DFT results

crystal & space group & theory & result \\
\hline
GeLa$_{8}$S$_{3}$Te$_{4}$ & R-3m & r²SCAN+rVV10 & mean atoms-in-molecules (AIM) basin volume for La 24.0 Å3; mean atoms-in-molecules (AIM) basin volume for Ge 35.3 Å3; mean atoms-in-molecules (AIM) basin volume for Te 41.6 Å3; mean atoms-in-molecules (AIM) basin volume for S 29.3 Å3 \\
Pd2CuSn & Pmma & DFT (r2SCAN) & mean atoms-in-molecules (AIM) basin volume for Pd 16.6 Å3; mean atoms-in-molecules (AIM) basin volume for Cu 12.2 Å3; mean atoms-in-molecules (AIM) basin volume for Sn 16.1 Å3 \\
La$_{2}$MnPt$_{3}$Si$_{4}$ & P-4m2 & DFT (r2SCAN) & mean atoms-in-molecules (AIM) basin volume for La 20.2 Å3; mean atoms-in-molecules (AIM) basin volume for Mn 13.4 Å3; mean atoms-in-molecules (AIM) basin volume for Pt 24.2 Å3; mean atoms-in-molecules (AIM) basin volume for Si 14.2 Å3 \\
BiScOsO6 & P-31c & DFT (r2SCAN) & mean atoms-in-molecules (AIM) basin volume for Bi 17.5 Å3; mean atoms-in-molecules (AIM) basin volume for Sc 8.3 Å3; mean atoms-in-molecules (AIM) basin volume for Os 10.2 Å3; mean atoms-in-molecules (AIM) basin volume for O 13.6 Å3 \\
AgHgI$_{3}$ & C2/m & r²SCAN+rVV10 & mean atoms-in-molecules (AIM) basin volume for Ag 23.7 Å3; mean atoms-in-molecules (AIM) basin volume for Hg 28.0 Å3; mean atoms-in-molecules (AIM) basin volume for I 44.0 Å3 \\
AlFe$_{5}$Y & Pnma & DFT (r2SCAN) & mean atoms-in-molecules (AIM) basin volume for Y 14.5 Å3; mean atoms-in-molecules (AIM) basin volume for Fe 15.0 Å3; mean atoms-in-molecules (AIM) basin volume for Al 13.1 Å3 \\
F$_{6}$LiTlZr & P-31c & DFT (r2SCAN) & mean atoms-in-molecules (AIM) basin volume for Li 3.0 Å3; mean atoms-in-molecules (AIM) basin volume for Tl 32.1 Å3; mean atoms-in-molecules (AIM) basin volume for Zr 9.9 Å3; mean atoms-in-molecules (AIM) basin volume for F 16.9 Å3 \\
BaIn$_{2}$O$_{7}$Pr$_{2}$ & P4$_{2}$/mnm & DFT (r2SCAN) & mean atoms-in-molecules (AIM) basin volume for Ba 23.6 Å3; mean atoms-in-molecules (AIM) basin volume for Pr 17.7 Å3; mean atoms-in-molecules (AIM) basin volume for In 11.2 Å3; mean atoms-in-molecules (AIM) basin volume for O 14.3 Å3 \\
Bi$_{2}$Se$_{6}$Tl$_{3}$Y & C2/m & r²SCAN+rVV10 & mean atoms-in-molecules (AIM) basin volume for Tl 30.5 Å3; mean atoms-in-molecules (AIM) basin volume for Y 15.6 Å3; mean atoms-in-molecules (AIM) basin volume for Bi 23.7 Å3; mean atoms-in-molecules (AIM) basin volume for Se 32.7 Å3 \\
Co$_{2}$Ir$_{3}$Rh & R-3m & DFT (r2SCAN) & mean atoms-in-molecules (AIM) basin volume for Co 10.3 Å3; mean atoms-in-molecules (AIM) basin volume for Rh 13.3 Å3; mean atoms-in-molecules (AIM) basin volume for Ir 15.2 Å3 \\
AlHf$_{2}$ & I4/mcm & DFT (r2SCAN) & mean atoms-in-molecules (AIM) basin volume for Hf 19.6 Å3; mean atoms-in-molecules (AIM) basin volume for Al 21.5 Å3 \\
HI$_{6}$Pa & C2/m & r²SCAN+rVV10 & mean atoms-in-molecules (AIM) basin volume for Pa 20.9 Å3; mean atoms-in-molecules (AIM) basin volume for H 5.2 Å3; mean atoms-in-molecules (AIM) basin volume for I 48.7 Å3 \\
GeNi$_{7}$ & P-6m2 & DFT (r2SCAN) & mean atoms-in-molecules (AIM) basin volume for Ni 10.6 Å3; mean atoms-in-molecules (AIM) basin volume for Ge 12.3 Å3 \\
Sr2YTe3 & C2/m & r²SCAN+rVV10 & mean atoms-in-molecules (AIM) basin volume for Sr 20.2 Å3; mean atoms-in-molecules (AIM) basin volume for Y 17.8 Å3; mean atoms-in-molecules (AIM) basin volume for Te 47.9 Å3 \\
MnTiS4 & P2/m & r²SCAN+rVV10 & mean atoms-in-molecules (AIM) basin volume for Mn 8.9 Å3; mean atoms-in-molecules (AIM) basin volume for Ti 8.6 Å3; mean atoms-in-molecules (AIM) basin volume for S 24.4 Å3 \\
RbSb3Se5 & P21/c & r²SCAN+rVV10 & mean atoms-in-molecules (AIM) basin volume for Rb 28.2 Å3; mean atoms-in-molecules (AIM) basin volume for Sb 25.2 Å3; mean atoms-in-molecules (AIM) basin volume for Se 33.3 Å3 \\